Simulation summary

Within r²SCAN, La2N2Te [C2/c] is found to have a clamped-ion dielectric permittivity ε(∞) of 9.34, a lattice contribution to the permittivity ε_latt of 15.7, a refr. index of 3.06, a birefringence Δn of 0.155, a sub-gap reflectivity R of 0.257 and an electronic polarizability volume of 19.3 Å³ per formula unit.
Within r²SCAN, tetragonal RbLiZn2O3 [P42/mnm, #136] (evaluated at temperature T = 300 K) is found to have a lattice component of thermal conductivity (κ_l) of 3.9 W/(m·K), a κ_lat without phonon-isotope scattering of 3.9 W/(m·K), a lattice thermal conductivity at a grain size of 100 nm of 2.7 W/(m·K), a lattice thermal diffusivity of 1.5 mm²/s, a ρc_v of 2.60 MJ/(m³ K) and a heat-capacity-weighted anharmonic linewidth (% of frequency) of 2.4.
Holes in Nb9O21(PO4) [I-4] was studied in r²SCAN + SOC, where its S (600 K, doping 1e+18 cm⁻³) equals 721 μV K⁻¹, its S (600 K, doping 1e+19 cm⁻³) equals 523 μV K⁻¹, its S (600 K, doping 1e+20 cm⁻³) equals 325 μV K⁻¹ and its S (600 K, doping 1e+21 cm⁻³) equals 134 μV K⁻¹.
tetragonal Ga2TeSe2 [I41md, #109] was studied in r²SCAN+rVV10 and r²SCAN, where its k²_max (thickness-shear mode) equals 0.2 %, its max. e31,f (clamped film) equals 0.10 C m⁻² and its highest figure of merit for piezoelectric energy harvesting equals 0.1 GPa.